First-principles data

gaseous TaH2Br3 / ωB97X-D3(BJ) / electric dipole moment 0.52 D
P63mc ZnO containing 1.2×10²¹ cm⁻³ of Re_Zn substitutional defects (2.78% of Zn sites), periodic array of neutral dopants, at the undoped r2SCAN lattice, site symmetry 1, no spin-orbit coupling / HSE06 on r2SCAN geometries (remark: not checked against measurements; another form is close in energy, and other methods may prefer it) / calculated average energy above EV of the second-lowest majority-spin defect band in the gap 1.30 eV / calculated lowest energy of the second-lowest majority-spin impurity band in the forbidden gap, measured from the valence-band maximum 1.14 eV / calculated second-lowest majority-spin in-gap impurity band, top above E_VBM 1.40 eV / filling of the second-lowest majority-spin dopant-induced band in the gap 100 % / Re character of the second-lowest majority-spin impurity band in the band gap 59 % / weight of the second-lowest majority-spin in-gap impurity band on the atoms neighboring Re 24 %